Q: What does r²SCAN+D4 give for the (100) surface of CdHg$_2$Zn$_2$Se$_5$ (I-4m2, tetragonal) (8.3 Å film)?
A: The electron affinity is 4.37 eV.